HSE06 with spin–orbit coupling predicts that the Al₀.₃₇₅Ga₀.₆₂₅N/Al₀.₁₂₅Ga₀.₈₇₅N interface, (0001) orientation, at the in-plane lattice constant of AlN has a conduction band discontinuity ΔEc (positive if higher in Al₀.₁₂₅Ga₀.₈₇₅N) of -0.308 eV, a calculated energy gap of Al₀.₃₇₅Ga₀.₆₂₅N of 4.133 eV and a calculated energy gap of Al₀.₁₂₅Ga₀.₈₇₅N of 3.584 eV. HSE06 with spin–orbit coupling gives the Al₀.₃₁₂₅Ga₀.₆₈₇₅As/In₀.₃₇₅Ga₀.₆₂₅P interface, (001) orientation, at the in-plane lattice constant of Al₀.₃₁₂₅Ga₀.₆₈₇₅As a conduction band discontinuity ΔEc (positive if higher in In₀.₃₇₅Ga₀.₆₂₅P) of -0.033 eV, a valence band discontinuity ΔEv (positive if higher in Al₀.₃₁₂₅Ga₀.₆₈₇₅As) of 0.260 eV, a calculated energy gap of Al₀.₃₁₂₅Ga₀.₆₈₇₅As of 1.713 eV and a calculated energy gap of In₀.₃₇₅Ga₀.₆₂₅P of 1.940 eV. HSE06 with spin–orbit coupling predicts that the GaAs/Al₀.₃₇₅Ga₀.₆₂₅As interface, (001) orientation, at the in-plane lattice constant of GaP₀.₆₂₅Sb₀.₃₇₅ has a conduction band discontinuity ΔEc (positive if higher in Al₀.₃₇₅Ga₀.₆₂₅As) of 0.292 eV, a valence band discontinuity ΔEv (positive if higher in GaAs) of 0.224 eV, a calculated energy gap of GaAs of 1.215 eV and a calculated energy gap of Al₀.₃₇₅Ga₀.₆₂₅As of 1.731 eV. a dielectric-dependent hybrid with spin–orbit coupling gives the KTaO₃/BaZr₀.₅Ti₀.₅O₃ interface, (001) orientation, at the in-plane lattice constant of KTaO₃ (remark: this method failed a lab check: barrier for electrons) a conduction band discontinuity ΔEc (positive if higher in BaZr₀.₅Ti₀.₅O₃) of 0.466 eV. HSE06 with spin–orbit coupling gives the In₀.₁₂₅Al₀.₄₃₇₅Ga₀.₄₃₇₅Sb/GaSb interface, (001) orientation, at the in-plane lattice constant of GaSb a conduction band discontinuity ΔEc (positive if higher in GaSb) of -0.349 eV, a valence band discontinuity ΔEv (positive if higher in In₀.₁₂₅Al₀.₄₃₇₅Ga₀.₄₃₇₅Sb) of -0.141 eV, a calculated energy gap of In₀.₁₂₅Al₀.₄₃₇₅Ga₀.₄₃₇₅Sb of 1.079 eV and a calculated energy gap of GaSb of 0.589 eV. a dielectric-dependent hybrid with spin–orbit coupling gives β-Al0.25Ga1.75O3/β-Al1.25Ga0.75O3 on β-Al1.25Ga0.75O3(001) a conduction band discontinuity ΔEc (positive if higher in β-Al₁.₂₅Ga₀.₇₅O₃) of 1.034 eV, a calculated energy gap of β-Al₀.₂₅Ga₁.₇₅O₃ of 5.494 eV and a calculated energy gap of β-Al₁.₂₅Ga₀.₇₅O₃ of 6.701 eV. HSE06 with spin–orbit coupling predicts that the Al₀.₈₇₅Ga₀.₁₂₅As/GaAs interface, (001) orientation, at the in-plane lattice constant of GaAs has a conduction band discontinuity ΔEc (positive if higher in GaAs) of -0.152 eV, a valence band discontinuity ΔEv (positive if higher in Al₀.₈₇₅Ga₀.₁₂₅As) of -0.509 eV, a calculated energy gap of Al₀.₈₇₅Ga₀.₁₂₅As of 1.965 eV and a calculated energy gap of GaAs of 1.304 eV. HSE06 with spin–orbit coupling predicts that the InP/In₀.₆₂₅Al₀.₃₇₅As₀.₅₆₂₅P₀.₄₃₇₅ interface, (001) orientation, at the in-plane lattice constant of InP has a conduction band discontinuity ΔEc (positive if higher in In₀.₆₂₅Al₀.₃₇₅As₀.₅₆₂₅P₀.₄₃₇₅) of 0.238 eV, a valence band discontinuity ΔEv (positive if higher in InP) of -0.112 eV, a calculated energy gap of InP of 1.384 eV and a calculated energy gap of In₀.₆₂₅Al₀.₃₇₅As₀.₅₆₂₅P₀.₄₃₇₅ of 1.510 eV. HSE06 with spin–orbit coupling gives the Al₀.₆₂₅Ga₀.₃₇₅Sb/Al₀.₉₃₇₅Ga₀.₀₆₂₅Sb interface, (001) orientation, at the in-plane lattice constant of GaSb a conduction band discontinuity ΔEc (positive if higher in Al₀.₉₃₇₅Ga₀.₀₆₂₅Sb) of -0.021 eV, a valence band discontinuity ΔEv (positive if higher in Al₀.₆₂₅Ga₀.₃₇₅Sb) of 0.143 eV, a calculated energy gap of Al₀.₆₂₅Ga₀.₃₇₅Sb of 1.302 eV and a calculated energy gap of Al₀.₉₃₇₅Ga₀.₀₆₂₅Sb of 1.423 eV. HSE06 with spin–orbit coupling gives InAs/Al0.125Ga0.875As0.0625Sb0.9375 on GaSb(001) a conduction band discontinuity ΔEc (positive if higher in Al₀.₁₂₅Ga₀.₈₇₅As₀.₀₆₂₅Sb₀.₉₃₇₅) of 0.874 eV, a valence band discontinuity ΔEv (positive if higher in InAs) of -0.485 eV, a calculated energy gap of InAs of 0.263 eV and a calculated energy gap of Al₀.₁₂₅Ga₀.₈₇₅As₀.₀₆₂₅Sb₀.₉₃₇₅ of 0.652 eV. HSE06 with spin–orbit coupling gives Si0.6875Ge0.3125/Si0.375Ge0.625 on Si0.75Ge0.25(001) a conduction band discontinuity ΔEc (positive if higher in Si₀.₃₇₅Ge₀.₆₂₅) of 0.130 eV, a valence band discontinuity ΔEv (positive if higher in Si₀.₆₈₇₅Ge₀.₃₁₂₅) of -0.326 eV, a calculated energy gap of Si₀.₆₈₇₅Ge₀.₃₁₂₅ of 1.009 eV and a calculated energy gap of Si₀.₃₇₅Ge₀.₆₂₅ of 0.814 eV. HSE06 with spin–orbit coupling gives MgS0.125Te0.875/CdSe0.25Te0.75 on CdSe0.25Te0.75(110) a conduction band discontinuity ΔEc (positive if higher in CdSe₀.₂₅Te₀.₇₅) of -1.001 eV, a valence band discontinuity ΔEv (positive if higher in MgS₀.₁₂₅Te₀.₈₇₅) of -0.560 eV, a calculated energy gap of MgS₀.₁₂₅Te₀.₈₇₅ of 2.707 eV and a calculated energy gap of CdSe₀.₂₅Te₀.₇₅ of 1.146 eV.